Simulation summary

We ran optB88-vdW//rev-vdW-DF2 on the surface step CH3CH* + O* → CH3C* + OH* on the (111) face of rhodium (remark: the same calculation in rev-vdW-DF2 missed its lab check; only an estimate, as no saddle converged) and found that its activation energy relative to the separately adsorbed reactants is 0.80 eV.

We ran rev-vdW-DF2 on the reaction Ru(tmm)(CO)3* + O* → Ru(CO)3* + CH2C(CH2)CH2O* on Ru(0001) precovered with 10.1 O per nm² (1.59 nm² cell, tmm: trimethylenemethane) (remark: this method missed its lab check on clean surfaces' barriers; the barrier may be far too high, as the path may not begin at the reactant's lowest pose; the barrier may be too low, as DFT didn't follow the whole path; DFT didn't follow the whole path) and found that its activation energy relative to the separately adsorbed reactants is 2.25 eV.

When the reaction Mo(CH2CHCH2)Cp(CO)2* + O* → Mo(CH2CHCH2)Cp(CO)* + CO2* on Mo(321) is calculated with r2SCAN+rVV10//rev-vdW-DF2 (remark: the same calculation in rev-vdW-DF2 missed its lab check; the barrier may be far too high, as the path may not begin at the reactant's lowest pose; only an estimate, as no saddle converged), the activation energy relative to the separately adsorbed reactants is 3.92 eV.

When the surface step CCHCHO* + O* → CCHCO* + OH* on the (111) face of iridium is calculated with RPBE//rev-vdW-DF2, the activation energy relative to the separately adsorbed reactants is 1.72 eV.